First-principles data

single gas-phase pair of neutral H and Mn atoms, lowest-energy electronic solution found | scalar-relativistic r²SCAN | energy of the next electron configuration found above the lowest (0.05 Å apart): 0.05 eV | energy of the next electron configuration found above the lowest (0.07 Å apart): 0.11 eV | energy of the next electron configuration found above the lowest (0.1 Å apart): 0.21 eV | energy of the next electron configuration found above the lowest (0.125 Å apart): 0.21 eV | energy of the next electron configuration found above the lowest (0.15 Å apart): 0.17 eV | energy of the next electron configuration found above the lowest (0.2 Å apart): 0.13 eV
amorphous In-Ga-Zn oxide (In:Ga:Zn = 10:1:1), In atom (neighbours O at 2.05, 2.05, 2.11, 2.28 and 2.31 Å; nearest metal Zn at 3.06 Å; 2.58 Å from the defect) at an O vacancy (charge +2; the missing O was bonded to 2 In and 1 Zn; nearest metals In at 2.1 Å, Zn at 2.2 Å, In at 2.6 Å, In at 3.3 Å and In at 3.4 Å) | LAK on r²SCAN geometries (remark: such values missed their lab check, which had only other elements; a learned potential made the glass) | quadrupole coupling C_Q of ¹¹⁵In: 417 MHz | field-gradient asymmetry η: 0.80
the reaction BO* → B* + O* on Al/Ir-terminated IrAl(110) | rev-vdW-DF2 | B-O distance in the transition state (breaking bond): 2.01 Å | magnitude of the transition state's imaginary frequency (rigid slab): 335 cm-1 | net Bader charge on the adsorbate in the transition state: -1.05 e | zero-point correction to the forward barrier: -0.06 eV
hydroxylated α-Al2O3(1-102), with 4.1 terminal OH and 4.1 bridging OH per nm², band of the bend of OH bonded to three Al (the lower in wavenumber of 2 such; 5 modes per cell), 1.2 nm² cell | PBEsol (remark: not checked against measurements) | infrared intensity (per cell, field normal to the surface): 42 km/mol